Simulation summary

Task: estimate the r²SCAN result for Au5Ca6In (Cmmm).
Answer: width of the energy range where the principal components of Re ε differ in sign 0.00 eV and mean ε2 over 800–2500 nm (interband only, no Drude term) 27

Q: What does r²SCAN give for Cu2Pd2Ta (C2/m)?
A: The C11 is 303 GPa, the C12 is 182 GPa, the C13 is 129 GPa, the C22 is 252 GPa, the C23 is 178 GPa and the C33 is 282 GPa.

Task: estimate the r2SCAN+rVV10 result for AsTe5Zr4 (C2/m).
Answer: bulk modulus B 58 GPa

Q: What does r²SCAN give for BrF2NaSn (P2_1/m)?
A: The avg. Bader vol. (Na) is 9.0 Å^3, the avg. Bader vol. (Sn) is 23.7 Å^3, the avg. Bader vol. (Br) is 38.9 Å^3 and the avg. Bader vol. (F) is 15.3 Å^3.

Q: What does r2SCAN shifted to the HSE06 gap give for Ba2O5Sc2 (Ima2)?
A: The refractive index in the long-wavelength limit is 1.94, the high-frequency dielectric constant ε∞ is 3.77, the 589 nm refractive index is 1.98, the long-wavelength refractive-index anisotropy is 0.021, the refractive-index anisotropy at 589 nm is 0.023 and the Abbe number is 34.

Q: What does r2SCAN shifted to the HSE06 gap give for K2CeCu2S4 (C2/m)?
A: The n(589 nm, E ⊥ ab) is 2.43, the refractive index for 589 nm light polarised parallel to the b-axis is 2.79 and the real part of the refractive index for E ∥ a at 589 nm is 3.77.

Task: estimate the r²SCAN result for AgF6InK (C2).
Answer: atomic volume 17.7 Å3/atom

Task: estimate the r2SCAN+U result for CrF6Np (R-3).
Answer: E_above_hull 87 meV/atom, volumetric mass density 5.56 g/cm³ and SOC-corrected formation energy -3.523 eV atom⁻¹

Task: estimate the r²SCAN result for Bi2O7Se (P1).
Answer: C11 78.9 GPa, C12 43.1 GPa, C13 26.0 GPa, C22 79.3 GPa, C23 32.8 GPa and C33 89.2 GPa

Q: What does HSE06 give for RbSnO(AsO4) (Pna21)?
A: The calculated smallest valence-to-conduction band separation at the same k-point is 4.21 eV, the calculated SOC-corrected band gap is 4.21 eV and the calculated min. direct gap (incl. SOC) is 4.21 eV.

Q: What does r2SCAN+rVV10 give for Ba2MnInSe5 (Cmc21)?
A: The Ba 5d projected DOS at the Fermi level (states/eV per Ba atom) is 0.038, the Mn 3d projected DOS at the Fermi level (states/eV per Mn atom) is 0.51, the In 5s projected DOS at the Fermi level (states/eV per In atom) is 0.005, the In 5p projected DOS at the Fermi level (states/eV per In atom) is 0.009 and the Se 4p projected DOS at the Fermi level (states/eV per Se atom) is 0.39.

Task: estimate the r2SCAN+U result for Cs2NaUCl6 (Fm-3m).
Answer: per-atom electron population of the occupied Cs(5p) states 6.0, band center ε_5p − E_VBM of occupied Cs states -9.32 eV, per-atom electron population of the occupied U(6d) states 1.7, per-atom electron population of the occupied U(5f) states 3.3, band center ε_5f − E_VBM of occupied U states -0.13 eV and per-atom electron population of the occupied Cl(3p) states 5.6

Q: What does r²SCAN give for V2AuSn (I4/mmm)?
A: The calculated energy band gap is 0.00 eV.

Q: What does r2SCAN+U shifted to the HSE06 gap give for SnVO(PO4) (P-1)?
A: The calculated offset of the absorption onset above the band gap is 0.10 eV, the direct absorption onset at α = 10 μm⁻¹ is 3.64 eV, the coefficient of direct absorption for 589 nm light is 0.00 per μm and the ideal solar cell efficiency for a 0.5 μm thick absorber with direct absorption only is 12.5 %.

Task: estimate the r²SCAN result for Ti5Fe4In (P4/mmm).
Answer: per-atom electron population of the occupied In(5p) states 2.6 and centroid of the occupied In 5p PDOS (EF = 0) -3.08 eV

Q: What does HSE06 give for Cs2I6Mn (Fm-3m)?
A: The size of the largest magnetic moment inside any manganese atomic sphere is 4.10 μB and the size of the largest magnetic moment inside any iodine atomic sphere is 0.14 μB.